DFT results

- tetragonal Mg$_{5}$LaY$_{2}$ [I4/mmm, tetragonal], neutral La on the Y site ($\mathrm{La_{Y}}$), 40-atom cell, chemical potentials of the pure elements: r2SCAN meta-GGA defect formation enthalpy ΔH$_{f}$ 0.12 eV
- stannite-type Cu$_{2}$HgGeS$_{4}$, substitutional Pd on the Hg site ($\mathrm{Pd_{Hg}}$), 1 of 4 replaced: DFT (PBEsol) (remark: doubtful: the moment doesn't fit the electron count, so bands are partly filled on this k-mesh) calculated occupied-unoccupied gap 0.000 eV
- hexagonal ScNi$_{2}$Si [P6$_{3}$/mmc, hexagonal], neutral Ni on the Si site ($\mathrm{Ni_{Si}}$), 32-atom cell, chemical potentials of the pure elements: PET-OMat-S (machine-learned potential) defect formation enthalpy ΔH$_{f}$ 1.83 eV
- HfZr3Nb [P-1], (010) surface, 7.0 Å film: v2-sregTM calculated energy gap 0.00 eV
- orthorhombic Ga$_{5}$N$_{3}$SeS$_{2}$ [Pmm2, orthorhombic]: DFT (PBEsol) cell volume per atom 15.3 Å^3/atom
- rhombohedral HfNiSi [R$\bar{3}$m, rhombohedral]: HSE06 hybrid DFT (remark: doubtful: it includes the strain energy of another functional's geometry) formation energy per atom -0.62 eV atom⁻¹
- monoclinic Mg$_{2}$Sc$_{2}$MnS$_{6}$ [C2/m, monoclinic], (110) surface, 15.7 Å slab: DFT (PBEsol) VBM depth below vacuum 4.78 eV
- hexagonal LaInO$_{3}$ [P6$_{3}$/mmc, hexagonal], (10$\bar{1}$0) surface, 13.2 Å slab: MACE-MPA-0+D3(BJ) (machine-learned potential) surface energy γ 0.99 J m-2
- rhombohedral ZnCu$_{4}$NiSe$_{8}$ [R3m, rhombohedral]: DFT (PBEsol) DOS near E$_{F}$ (about ±0.4 eV) 0.727 states/eV per atom, formation energy referenced to the F$\bar{4}$3m phases of Zn$_{5}$NiSe$_{8}$ and Cu$_{5}$NiSe$_{8}$ 3.823 meV/atom
- monoclinic Ga$_{4}$N$_{2}$PAs [Cm, monoclinic], (010) surface, 5.3 Å slab: DFT (PBEsol) conduction band minimum below the vacuum level 4.49 eV
- trigonal Ti$_{6}$CoSe$_{2}$ [P31m, trigonal], neutral Co on the Ti site ($\mathrm{Co_{Ti}}$) (12-fold site), 27-atom cell, chemical potentials of the pure elements: HSE06 hybrid DFT (remark: doubtful: it includes the strain energy of another functional's geometry) defect formation enthalpy ΔH$_{f}$ 2.07 eV
- trigonal Y$_{3}$PdNiCuAl$_{3}$ [P3, trigonal], neutral Ni on the Al site ($\mathrm{Ni_{Al}}$), 27-atom supercell: r2SCAN meta-GGA average outward displacement of the defect's nearest neighbors -0.020 Å, largest atomic shift in the host crystal 0.097 Å
- zircon-type PrCrO$_{4}$, (110) surface, 5.1 Å slab: SOGGA (remark: doubtful: it includes the strain energy of another functional's geometry) surface energy γ 0.66 J m-2
- antiperovskite Ni$_{3}$ZnC, substitutional B on the C site ($\mathrm{B_{C}}$), 1 of 8 replaced: MACE-MPA-0 (machine-learned potential) substitution energy E$_{sub}$ -0.58 eV
- ordered CdS0.125Se0.125Te0.75 [R3m]: r2SCAN meta-GGA calculated largest eigenvalue gap in the neighborhood of the Fermi level 0.729 eV, calculated occupied-unoccupied gap 0.729 eV
- monoclinic CdHg$_{6}$SeTe$_{2}$S$_{4}$ [Cm, monoclinic]: PET-OMat-S+D3(BJ) (machine-learned potential) formation energy per atom -0.21 eV atom⁻¹
- cubic LaYCu$_{2}$ [Fm$\bar{3}$m, cubic]: MS-B86bl calculated energy gap 0.00 eV
- tetragonal WMoRh$_{2}$ [I4/mmm, tetragonal], neutral vacant Rh site ($\mathrm{Va_{Rh}}$), 32-atom supercell: r2SCAN meta-GGA average outward displacement of the defect's nearest neighbors -0.035 Å, largest atomic shift in the host crystal 0.090 Å
- tetragonal Ru$_{4}$CoAl$_{5}$ [P4/mmm, tetragonal]: MACE-MPA-0 (machine-learned potential) B$_{0}$ 189 GPa
- TiNb2As [I-4], (100) surface, 10.2 Å film: HSE06 hybrid DFT (remark: doubtful: it includes the strain energy of another functional's geometry) surface energy γ 2.27 J m-2
- NbFe4B2, (100) film, about 8 Å thick (on the ordered crystal's own axes), with Os for the outermost Fe: r2SCAN meta-GGA (remark: doubtful: the cells may be in different spin or electronic states, so their differences needn't come from the stated change) work function φ 5.09 eV
- Ni$_{2}$SiO$_{4}$ spinel, substitutional Hf on the Ni site ($\mathrm{Hf_{Ni}}$), 1 of 8 replaced: r2SCAN meta-GGA max. atomic spin moment m$_{s}$ 1.652 μB
- monoclinic MgCd$_{2}$Se$_{3}$ [C2/m, monoclinic]: r2SCAN meta-GGA lattice parameter along the a axis 13.18 Å, unit cell dimension b 3.974 Å, c lattice constant 11.25 Å
- tetragonal V$_{6}$Ga$_{2}$C [I4/mmm, tetragonal], (101) surface, 17.6 Å slab: DFT-LDA (remark: doubtful: it includes the strain energy of another functional's geometry) surface energy γ 2.78 J m-2
- AlB2-type ScB$_{2}$, substitutional Pb on the Sc site ($\mathrm{Pb_{Sc}}$), Pb doping level: 4.17%: r2SCAN+SOC DOS near E$_{F}$ (about ±0.4 eV) 0.269 states/eV per atom
- orthorhombic SrYCuSeTe$_{2}$ [Cmcm, orthorhombic], substitutional Br on the Te site ($\mathrm{Br_{Te}}$), 1 of 12 replaced: r2SCAN meta-GGA lattice parameter along the a axis 4.263 Å, unit cell dimension b 14.39 Å, c lattice constant 10.79 Å, average distance from the dopant site to its nearest neighbor 3.005 Å, relative change in volume per atom -0.562 %
- orthorhombic Sc$_{2}$Si$_{3}$ [Fdd2, orthorhombic], (100) surface, 9.0 Å slab: DFT-LDA (remark: doubtful: it includes the strain energy of another functional's geometry) surface energy γ 1.44 J m-2
- orthorhombic Pb$_{4}$SSe$_{3}$ [Pmm2, orthorhombic], neutral Cu in an interstitial position ($\mathrm{Cu_{i}}$), 32-atom supercell: HSE06 hybrid DFT calculated largest eigenvalue gap in the neighborhood of the Fermi level 0.484 eV, calculated occupied-unoccupied gap 0.000 eV
- Cr3Ni3C2N2 [Cm]: DFT (PBEsol) DOS near E$_{F}$ (about ±0.4 eV) 0.771 states/eV per atom, spin polarization P close to the Fermi level 0.04 %, max. atomic spin moment m$_{s}$ 0.501 μB
- tetragonal HfMn$_{2}$P$_{2}$ [I4/mmm, tetragonal], (100) surface, 7.6 Å slab: r2SCAN meta-GGA (remark: doubtful) surface energy γ 1.94 J m-2
- InGa3Al2As6 [C2], (100) surface, 18.2 Å film: DFT-LDA (remark: doubtful: it includes the strain energy of another functional's geometry) surface energy γ 0.84 J m-2
- Ag3Zn3Al2 [C2/m], (010) surface, 9.1 Å film: DFT (PBEsol) DOS near E$_{F}$ (about ±0.2 eV) 0.358 states/eV per atom